DFT results

We ran PBEsol on Sc₆Zr₃SO₂ [C2/m, No. 12] and found that its vL (polycrystal) is 5.435 km/s, its transverse elastic wave velocity in the polycrystal is 2.722 km/s and its Debye temperature (elastic) is 344.6 K. We ran PET-MAD-S 1.6 (machine-learned potential) on K₂PdH₆ [Fm3̄m, No. 225] and found that its vL (polycrystal) is 3.771 km/s, its transverse elastic wave velocity in the polycrystal is 2.250 km/s and its Debye temperature (elastic) is 302.9 K. When Zn₄SeTe₂S [Cm, No. 8] is calculated with PBEsol, the vL (polycrystal) is 4.168 km/s, the transverse elastic wave velocity in the polycrystal is 2.205 km/s and the Debye temperature (elastic) is 253.6 K. When Fe₃N₂ [Pnma, No. 62] is calculated with PBEsol, the vL (polycrystal) is 7.157 km/s, the transverse elastic wave velocity in the polycrystal is 3.760 km/s and the Debye temperature (elastic) is 620.3 K. We ran PBEsol on MgZn7SeTe7 [Pmm2] and found that its vL (polycrystal) is 3.826 km/s, its transverse elastic wave velocity in the polycrystal is 2.031 km/s and its Debye temperature (elastic) is 223.1 K. We ran PBEsol on ZrTiAg₈ [C2/m, No. 12] (remark: doubtful: it relaxed to a cell whose proportions differ from the given one's by over 8%) and found that its vL (polycrystal) is 4.233 km/s, its transverse elastic wave velocity in the polycrystal is 2.001 km/s and its Debye temperature (elastic) is 260.8 K. When In₂Ga₂Al₂PN₅ [C2, No. 5] is calculated with PET-OMat-S (machine-learned potential), the vL (polycrystal) is 6.621 km/s, the transverse elastic wave velocity in the polycrystal is 3.697 km/s and the Debye temperature (elastic) is 508.4 K. When Fe₄Co₃PtNi₂ [Amm2, No. 38] is calculated with PBEsol, the vL (polycrystal) is 5.584 km/s, the transverse elastic wave velocity in the polycrystal is 2.968 km/s and the Debye temperature (elastic) is 440.7 K. When Y₃MnAl₃SiGe [P6̄, No. 174] is calculated with r²SCAN (remark: doubtful), the vL (polycrystal) is 6.157 km/s, the transverse elastic wave velocity in the polycrystal is 3.827 km/s and the Debye temperature (elastic) is 466.4 K. In experiments on BaO (rock salt, Fm-3m), the longitudinal speed of sound is 4.489 km/s (280 K, adiabatic, Hill average of single-crystal constants, ultrasonic pulse), the transverse speed of sound is 2.43 km/s (298 K, adiabatic, Hill average of single-crystal constants, ultrasonic pulse) and the Debye temperature is 370 K (calorimetric, from very high temperature heat capacity). We ran BEEF-vdW on barium monoxide [F4̄3m, No. 216] and found that its vL (polycrystal) is 3.560 km/s, its transverse elastic wave velocity in the polycrystal is 1.438 km/s and its Debye temperature (elastic) is 161.9 K. We ran PBEsol on La₄SnPbO₁₀ [P2/m, No. 10] and found that its vL (polycrystal) is 5.474 km/s, its transverse elastic wave velocity in the polycrystal is 2.845 km/s and its Debye temperature (elastic) is 396.7 K. When Fe₃B₄ [Immm, No. 71] is calculated with PBEsol, the vL (polycrystal) is 8.556 km/s, the transverse elastic wave velocity in the polycrystal is 4.667 km/s and the Debye temperature (elastic) is 791.8 K. We ran PBEsol on Pd₅PtGe₃ [Amm2, No. 38] and found that its vL (polycrystal) is 4.599 km/s, its transverse elastic wave velocity in the polycrystal is 2.002 km/s and its Debye temperature (elastic) is 274.0 K. When Hf3Sc3Ru4Ni2 [I4/mmm] is calculated with r²SCAN, the vL (polycrystal) is 5.217 km/s, the transverse elastic wave velocity in the polycrystal is 2.843 km/s and the Debye temperature (elastic) is 372.4 K. We ran SevenNet-0 (machine-learned potential) on TiRuRhIn [F-43m] and found that its vL (polycrystal) is 4.639 km/s, its transverse elastic wave velocity in the polycrystal is 1.293 km/s and its Debye temperature (elastic) is 175.0 K. When Cs₂Ti₂TeSe₃ [P1, No. 1] is calculated with PBEsol, the vL (polycrystal) is 2.319 km/s, the transverse elastic wave velocity in the polycrystal is 1.229 km/s and the Debye temperature (elastic) is 124.3 K.